{"compound": "Ga8PAs7", "space_group": "R3", "system": "Te substituting for As (site 1 of 3), 1 in 14", "method": "WC", "calculated energy gap between occupied and unoccupied states [eV]": 0.000}
{"compound": "SnB2O3F2", "space_group": "P31m", "system": "Al substitutional on Sn (AlSn), 1 in every 8 substituted", "method": "rVV10", "calculated energy gap between occupied and unoccupied states [eV]": 1.587}
{"compound": "VHfF6", "space_group": "Fm-3m", "system": "Cl substitutional on F (Cl_F), doped with 4.17% chlorine", "method": "optB88-vdW", "calculated energy gap between occupied and unoccupied states [eV]": 1.088}
{"compound": "Bi2O2Se", "space_group": "I4/mmm", "system": "Re substituting for Bi, 1 in 18", "method": "r²SCANh", "calculated energy gap between occupied and unoccupied states [eV]": 0.661, "net μ_spin per cell [Bohr magnetons]": 2}
{"compound": "Ga2In4AsSb5", "space_group": "P3m1", "system": "neutral Sb-on-In antisite defect (SbIn) (site 1 of 4), 36-atom supercell", "method": "HSE06", "calculated energy gap between occupied and unoccupied states [eV]": 0.000}
{"compound": "AlGa5PSb5", "space_group": "P1", "system": "neutral Al-on-Sb antisite defect (AlSb) (site 3 of 5), 24-atom supercell", "method": "optPBE-vdW", "calculated energy gap between occupied and unoccupied states [eV]": 0.000}
{"compound": "silver thioaluminate (AgAlS2)", "space_group": "P3m1", "system": "Bi substitutional on S (BiS) (4-fold site), doped with 12.5% bismuth", "method": "r²SCAN+D3(BJ)", "calculated energy gap between occupied and unoccupied states [eV]": 0.000}
{"compound": "GaInSTe", "system": "Hg substitutional on Ga (HgGa) in a sheet, 1 in every 9 substituted", "method": "LDA", "calculated energy gap between occupied and unoccupied states [eV]": 0.000}
{"compound": "Nb5TaAs2P4", "space_group": "P1", "method": "PBEsol", "calculated energy gap between occupied and unoccupied states [eV]": 0.000}
{"compound": "BiSb2Te3", "space_group": "P-3m1", "system": "neutral vacancy on the Te sublattice (VTe) (next to 3 Sb), 48-atom supercell", "method": "HSE06+D3(BJ)", "calculated energy gap between occupied and unoccupied states [eV]": 0.110}
{"compound": "InGa3As2Sb2", "space_group": "Cm", "system": "Sn substituting for As (next to 3 Ga and 1 In), 25% Sn", "method": "PBEsol+D3(BJ)", "calculated energy gap between occupied and unoccupied states [eV]": 0.000}
{"compound": "Zn2TiHf", "space_group": "P4/mmm", "system": "neutral Ti-on-Hf antisite defect (TiHf), 32-atom supercell", "method": "PBEsol", "calculated energy gap between occupied and unoccupied states [eV]": 0.000}
{"compound": "Ag2KPSe4", "space_group": "I-42m", "system": "Sb substitutional on P (SbP), 1 in every 4 substituted", "method": "LDA", "calculated energy gap between occupied and unoccupied states [eV]": 0.078}
{"compound": "Sn2SiGe3", "space_group": "P1", "method": "HSE06", "calculated energy gap between occupied and unoccupied states [eV]": 0.041}
{"compound": "pyrite-type palladium dinitride", "system": "Y substitutional on Pd (YPd), doped with 12.5% yttrium", "method": "HSE06", "calculated energy gap between occupied and unoccupied states [eV]": 0.000}
{"compound": "Cd2MgSe3", "space_group": "Cm", "system": "P substitutional on Se (PSe) (site 2 of 6), 1 in every 12 substituted", "method": "HSE06", "calculated energy gap between occupied and unoccupied states [eV]": 0.000}
{"compound": "InAl7N8", "space_group": "Cm", "system": "neutral N interstitial, 32-atom cell", "method": "DD-r²SCANH", "calculated energy gap between occupied and unoccupied states [eV]": 3.002, "net μ_spin per cell [Bohr magnetons]": 1, "maximum atom-resolved spin moment [Bohr magnetons]": 0.508}
{"compound": "In5As3S3", "space_group": "Pm", "system": "Sn substituting for In (next to 4 As), 1 in 15", "method": "LDA", "calculated energy gap between occupied and unoccupied states [eV]": 0.000}
{"compound": "VCa2O3", "space_group": "Immm", "system": "neutral vacancy on the vanadium sublattice (v_V), 36-atom supercell", "method": "r2SCAN", "calculated energy gap between occupied and unoccupied states [eV]": 0.000}
{"compound": "GeSi11", "space_group": "P31m", "system": "neutral vacancy on the Si sublattice (VSi) (site 4 of 5), 36-atom supercell", "method": "r2SCAN", "calculated energy gap between occupied and unoccupied states [eV]": 0.000}
{"compound": "SnZn2SiAs4", "space_group": "I-42m", "system": "neutral vacancy on the Si sublattice (VSi), 32-atom supercell", "method": "r2SCAN", "calculated energy gap between occupied and unoccupied states [eV]": 0.000}
{"compound": "Ga7P3As3Sb", "space_group": "Imm2", "system": "Fe substitutional on Ga (FeGa) (site 7 of 7), 1 in every 14 substituted", "method": "HISS", "calculated energy gap between occupied and unoccupied states [eV]": 0.646, "net μ_spin per cell [Bohr magnetons]": 5, "maximum atom-resolved spin moment [Bohr magnetons]": 3.879}
{"compound": "In2CdSeTe3", "space_group": "P1", "system": "neutral vacancy on the In sublattice (VIn) (site 1 of 2), 35-atom supercell", "method": "HSE06", "calculated energy gap between occupied and unoccupied states [eV]": 0.000}
{"compound": "Al3In3As4Sb2", "space_group": "Cm", "method": "AM05", "calculated energy gap between occupied and unoccupied states [eV]": 0.053}